First-principles data

Calculations on SiH₂Cl₂/hydroxylated β-Ga₂O₃(010) with terminal and bridging OH coverages of 5.8 and 5.8 nm⁻² respectively (coverage 0.73 per nm², reacted: split into SiH2Cl (on O) and Cl (on Ga), 1 Si-Cl bond opened) with rev-vdW-DF2//r2SCAN+rVV10 (remark: not checked against measurements; other products may be lower) yield a reactive adsorption energy relative to the gas-phase molecule (negative = exothermic) of -1.42 eV.
With HSE06//r2SCAN+rVV10, we obtain for Ge(100) slab with F surface coverage of 7.8 atoms per square nanometre, built from the bare p(2×2) surface with buckled dimers (1.28 nm² cell) (remark: a rebuilt layer, which a real surface needn't reach; r2SCAN+rVV10 missed its lab check on level shifts) a valence band maximum of the slab relative to vacuum of -7.22 eV and a LUMO energy of the slab with respect to the vacuum level of -5.55 eV.
Calculations on a Cl atom (in ClH2Si; bonded to Si) of reacted SiH2Cl2 (split into ClH2Si (on O) and Cl (on Mo)) on 0.5 ML O(3-fold hollow)/Mo(110)-(2×1) (coverage 0.89 per nm²) with r2SCAN ΔSCF on r2SCAN+rVV10 geometries (remark: its lab check passed, but had no case like this; other products may be lower) yield a Cl 2p3/2 BE (vs. EF, one-point calibration to experiment) of 200.05 eV.
With transition-state theory on RPBE with PBEsol's prefactor, we obtain for a single Cu adatom on one layer of pseudomorphic Ni on Ru(0001) (remark: not checked against measurements; the added element's arrangement is assumed; only a scale, as the barrier is under 3 kT) a hopping rate per path in the easiest direction at 25 °C of 1.3e+11 s⁻¹, a hopping rate per path in the easiest direction at 100 °C of 2.2e+11 s⁻¹, a hopping rate per path in the easiest direction at 250 °C of 4.2e+11 s⁻¹ and a hopping rate per path in the easiest direction at 400 °C of 6e+11 s⁻¹.
With ωB97M-V//r2SCAN+rVV10, we obtain for Co(CO)₃(NO) on α-cristobalite SiO₂(101) with 4.9 single silanols per nm² (coverage 0.61 per nm², intact) (remark: the same calculation in r2SCAN+rVV10 missed its lab check) an adsorption energy, defined as E(adsorbate/surface) − E(surface) − E(free adsorbate) of -0.51 eV.
With r2SCAN+rVV10, we obtain for an inhibitor layer of 1,3-diisopropylimidazol-2-ylidene (bound by IiPr → C9H15N2* + ½ H2) on bare W(110) surface (1.48 nm² cell) (remark: this method missed its lab check on layers' densities and losses) a maximum coverage before sites run out or added molecules gain over 2.0 eV less than the first of 1.3 molecules per nm².
With rev-vdW-DF2 on r2SCAN+rVV10 geometries, we obtain for one K atom on free-standing monolayer 1T-ZrS2 with one S vacancy in the upper face (remark: not checked against measurements) a penetration barrier from above, relative to the landing site of 3.59 eV, a bottom-to-top penetration barrier (Eb) from the as-landed adsorbed state of 3.82 eV and a through-plane migration barrier across the sheet from the deepest site of 3.86 eV.
Calculations on an In atom (bonded to 5 O at 2.08 to 2.31 Å) in amorphous InGaZnO_x (In/Ga/Zn molar ratio 5/1/6) (defect-free, quenched sample 4) with r2SCAN with semicore states (remark: such values missed their lab check, which had only other elements; a learned potential made the glass; the sign means little, as η is near 1) yield a ¹¹⁵In quadrupolar coupling constant C_Q of -275 MHz.